{"formula": "zinc-blende Si0.5Ge0.5", "sg": "F-43m", "case": "(V_Si + P_Ge) complex, an ordered alloy, charge +1, atom: Si with 1 P at 2.29 Å and 3 Ge at 2.39 to 2.42 Å, 2.3 Å from the defect", "xc": "r²SCAN ΔSCF", "remark": "such values missed their lab check; one k-point can split like atoms by about 0.3 eV; the frozen core may make Si's shifts 10 to 20% too large", "binding-energy shift of the Si 2p photoemission peak from its position in the defect-free material [eV]": 0.42, "initial-state term of ΔE_B(Si 2p) (defective minus perfect crystal) [eV]": 0.39, "ΔE_B(Si 2p) due to final-state effects (vs. the pristine host) [eV]": 0.03}
{"formula": "a free-standing (111) film of 4 cation layers cut from polar orthorhombic (Pca21) ZrO2", "case": "polar axis c, with 4 H2O taken up on each face and 1 × (H⁺ taken off on the positive face and H⁺ added on the negative face) per 46 Å² cell", "xc": "r²SCAN+rVV10", "remark": "not checked against measurements", "average bond length d_avg in cation layer 1 counted from the face on the positive side of the polarization [Å]": 2.170, "average bond length d_avg in cation layer 2 counted from the face on the positive side of the polarization [Å]": 2.151, "average bond length d_avg in cation layer 3 counted from the face on the positive side of the polarization [Å]": 2.148, "average bond length d_avg in cation layer 4 counted from the face on the positive side of the polarization [Å]": 2.148}
{"formula": "3R-MoS2", "sg": "R3m", "case": "interstitial Ta", "xc": "r²SCAN+rVV10", "remark": "this charge state isn't settled", "Q_Bader(Ta), q = +2 [e]": 1.75}
{"formula": "bare molybdenum(110)", "case": "reaction Mo(CO)6 → Mo(CO)5* + CO* at a full inhibitor layer of (dimethylamino)trimethylsilane (bound by SiMe3(NMe2) → SiC5H14N* + ½ H2; 2.0 per nm²), 1.54 nm² supercell", "xc": "r²SCAN+rVV10", "remark": "not checked against measurements; from a constrained structure, not a true saddle; the inhibitors move aside, over an unknown barrier; the top may be a constrained point on the way into the layer", "TS energy relative to separated reactants [eV]": 0.28, "transition-state energy difference between the inhibited and uninhibited surfaces (inhibited − uninhibited, each at its best site) [eV]": 5.59}
{"formula": "diffusion of the Si self-interstitial along the (101) twin boundary in MnP-type NiSi", "xc": "DFT-PBEsol", "remark": "not checked against measurements", "migration activation energy E_a,m parallel to [-101] [eV]": 0.21}
{"formula": "O vacancy near the amorphous HfO2/amorphous Al2O3 interface", "case": "5.2 Å from interface 2 in a-HfO2, coordinated by 4 Hf", "xc": "HISS", "remark": "one site in one model; a lower structure may be missing; the same calculation in HSE06 missed its lab check", "effective electron correlation energy, U_eff, of the defect in charge state +1 [eV]": -0.19}
{"formula": "HCOOH + Cl → HCOO + HCl reaction with all species adsorbed on Cu(111)", "xc": "optB88-vdW//rev-vdW-DF2", "remark": "the same calculation in rev-vdW-DF2 missed its lab check; the top lies below the separated reactants or products", "activation energy relative to the separately adsorbed reactants [eV]": 0.63}
{"formula": "α-cristobalite SiO2(101) slab bearing 4.9 single silanols (≡Si-OH) per square nanometer of surface", "case": "band of the Mo-C stretch of C bonded to Mo and O (the lower in wavenumber of 2 such; one mode per cell) at the reacting site after the step Mo(CO)6 → Mo(CO)5* + CO, cell area 1.6 nm²", "xc": "rev-vdW-DF2", "remark": "not checked against measurements; the product may have lower forms", "IR intensity per cell with the field normal to the surface [km/mol]": 0.3}
{"formula": "dimerized Si(100)-(2×1) surface saturated with one H atom per dimer atom", "case": "PH3 adsorbed, 1.18 nm² supercell", "xc": "r²SCAN+rVV10", "change in the cell's dipole moment on adsorption (positive if its positive end points outward) [e Å]": 0.09, "ZPE correction to the adsorption energy [eV]": 0.04, "entropy of adsorption in the harmonic approximation at 250 °C and 1 bar [J/(mol K)]": -114}
{"formula": "hexagonal MoSi2(10-11) surface reaction NH3(ad) + Cl(ad) → NH2(ad) + HCl(ad) (Si termination)", "xc": "harmonic transition-state theory on optB88-vdW//rev-vdW-DF2", "remark": "the same calculation in rev-vdW-DF2 missed its lab check on barriers; the barrier may be too low, as DFT didn't follow the whole path", "log10(k_f/s⁻¹) at 200 °C, per site at unit coverages": -0.1, "log10(k_f/s⁻¹) at 300 °C, per site at unit coverages": 2.2, "log10(k_f/s⁻¹) at 400 °C, per site at unit coverages": 3.9, "log10 of the reverse reaction rate per site in s⁻¹ at unit coverages and 300 °C": 6.3}
{"formula": "diamond (C)", "case": "(V_C + V_C) complex, charge 0, spin 1, about C2 symmetry, nucleus: C with 4 C at 1.54 to 1.55 Å, 2.43 Å from the atom with the most spin, mean of 2 alike", "xc": "r²SCAN on HSE06 geometries", "remark": "the ground state is unsure; may be spin-contaminated", "net unpaired spin inside the atomic Voronoi polyhedron [electrons]": 0.034}
{"formula": "model 2 of the a-SiO2/a-InGaZnO4 interface with a nearby oxygen vacancy", "case": "2.1 Å into the amorphous InGaZnO4 from interface 2, total charge 0, reaction: the O vacancy + H2 → 2 H on its cations", "xc": "DFT (r2SCAN)", "remark": "one path at one site in one model; the H2 is bound to the site; not checked against measurements", "barrier height for the reverse reaction [eV]": 1.10}
{"formula": "NO on 4H-polytype SiC(0001) whose top Si atoms each carry one H", "case": "1.02 intact molecules per nm²", "xc": "r²SCAN+rVV10", "remark": "not checked against measurements; at best metastable, as a reacted form is lower in r2SCAN+rVV10", "electronic adsorption energy ΔE_ads, exothermic negative [eV]": -0.09}
{"formula": "freestanding (001)-oriented HfO2 thin film 6 cation layers thick, cut from the ferroelectric orthorhombic Pca2_1 phase", "case": "polar axis along c, 1×2 cell, OH⁻ added to the positive face and H⁺ to the negative face, 3 of each per 52 Å² cell", "xc": "one-shot HSE06 on r²SCAN+rVV10 orbitals and geometries", "remark": "not checked against measurements; includes the effect of the field from its faces' net charge", "surface excess energy per unit area relative to the parent crystal and gaseous H2O at 0 K, averaged over both sides [J/m^2]": 0.807, "E_rel w.r.t. monoclinic P21/c bulk and H2O(g) at 0 K [meV per cation]": 291.9}
{"formula": "CaNiGe", "sg": "P4/nmm", "case": "r2SCAN-relaxed structure", "xc": "DFT (r2SCAN)", "areal ballistic conductance for transport normal to the (001) plane [×10¹⁵ S/m²]": 0.337, "areal ballistic conductance for transport normal to the (100) plane [×10¹⁵ S/m²]": 0.720, "areal ballistic conductance for transport normal to the (110) plane [×10¹⁵ S/m²]": 0.728, "areal ballistic conductance for transport normal to the (101) plane [×10¹⁵ S/m²]": 0.645, "areal ballistic conductance for transport normal to the (111) plane [×10¹⁵ S/m²]": 0.681}
{"formula": "Ag", "sg": "Fm-3m", "case": "freestanding [110]-oriented nanowire, 0.78 nm in diameter,, 8 atoms in one repeat length", "xc": "DFT (r2SCAN)", "average relaxation-induced bond strain with respect to the ideal as-cut geometry [%]": -1.5, "maximum wire width measured from nucleus to nucleus [Å]": 6.0}
{"formula": "clean TiN(100) surface", "case": "reaction [C4H9S]* + MoOF4 → F* + [C4H9S]MoOF3* at a full inhibitor layer of butanethiol (bound by BuSH → C4H9S* + ½ H2; 5.6 per nm²), less one molecule per cell,, 1.78 nm² supercell", "xc": "rev-vdW-DF2//r²SCAN+rVV10", "remark": "not checked against measurements; from a constrained structure, not a true saddle; the reference layer relaxed to a lower form; the top may be a constrained point on the way into the layer", "TS energy relative to separated reactants [eV]": -0.10}
{"formula": "a-InGaZnO (In:Ga:Zn = 5:1:3)", "case": "Zn atom (bonded to 4 O at 1.92 to 1.99 Å), melt-quench model no. 4, without defects", "xc": "r²SCAN with semicore states", "remark": "such values missed their lab check; a learned potential made the glass", "⁶⁷Zn C_Q [MHz]": 17.2}
{"formula": "nitrogen substituting for oxygen in amorphous InGaZnO4 with a low density of 5.24 g/cm³", "case": "oxygen site, original nearest neighbors: Ga 1.82 Å, In 2.15 Å, In 2.19 Å", "xc": "hybrid DFT (HSE06)", "remark": "a learned potential made the glass; not checked against measurements, and a related check on crystals missed; one site in one model", "reaction energy for filling the oxygen vacancy with ½N2 (charge state 0 → -1, Fermi level at the CBM, negative if favorable) [eV]": 0.52, "reaction energy for filling the oxygen vacancy with ½N2 (charge state +2 → -1, Fermi level at the CBM, negative if favorable) [eV]": -0.39}
{"formula": "gas-phase reaction B(NEt2)3 + NH3 → B(NH2)(NEt2)2 + HNEt2", "xc": "PBE0-D3(BJ)", "absolute wavenumber of the transition state's imaginary normal mode [cm^-1]": 1428, "d_TS(N-H), breaking bond [Å]": 1.251, "d_TS(B-N), breaking bond [Å]": 1.661, "d_TS(N-H), forming bond [Å]": 1.341, "d_TS(B-N), forming bond [Å]": 1.641}
{"formula": "otherwise H-saturated Si(001)(2×1)", "case": "reaction Cl* + H* → HCl(g) (recombinative desorption) at neighbouring atoms of two dimers in one row (Si-Cl and Sn-H), 2.36 nm² surface cell", "xc": "transition-state theory on HSE06-D3(BJ)//r²SCAN+rVV10", "remark": "r2SCAN+rVV10 missed its lab check on barriers; the products lie above the transition state; the saddle may be that of another motion", "log10 of the rate coefficient for crossing the barrier, in s⁻¹, at 400 °C": -2.3, "log10 of the rate coefficient for crossing the barrier, in s⁻¹, at 600 °C": 1.5, "log10 of the rate coefficient for crossing the barrier, in s⁻¹, at 800 °C": 4.0, "log10 of the rate coefficient for crossing the barrier, in s⁻¹, at 1000 °C": 5.7}
{"formula": "gas-phase reaction Ta(NMe2)4 → Ta(NMe2)3 + NMe2", "xc": "ωB97M-V//PBE0-D3(BJ)", "remark": "not checked against measurements", "bond dissociation enthalpy at 298 K [kJ mol⁻¹]": 347.5, "Gibbs free energy of reaction at 298 K and 1 bar [kJ mol⁻¹]": 294, "Gibbs free energy of reaction at 500 K and 1 bar [kJ mol⁻¹]": 256, "Gibbs free energy of reaction at 700 K and 1 bar [kJ mol⁻¹]": 220}
{"formula": "NH3 on an otherwise clean Nb(110) surface", "case": "0.81 intact molecules per nm²", "xc": "r²SCAN+rVV10", "E_def,surf [eV]": 0.18, "E_def(adsorbate) [eV]": 0.01, "interaction energy of the deformed adsorbate and surface [eV]": -1.30, "adsorption energy contribution from nonlocal vdW correlation [eV]": -0.15, "zero-point vibrational energy difference upon adsorption [eV]": 0.08, "top harmonic vibrational wavenumber of the adsorbate [cm^-1]": 3537}
{"formula": "amorphous WO3 with 4.1 OH per nm² (a model of tungsten's native oxide)", "case": "reaction Si(nPr)(OMe)3 → Si(nPr)(OMe)2* + OMe* (Si(nPr)(OMe)3 = trimethoxy(propyl)silane), 1.46 nm² cell", "xc": "optB88-vdW//r²SCAN+rVV10", "remark": "not checked against measurements; one patch of a glass that a learned potential made", "reaction energy to the adsorbed products, relative to the separated reactants [eV]": -1.51}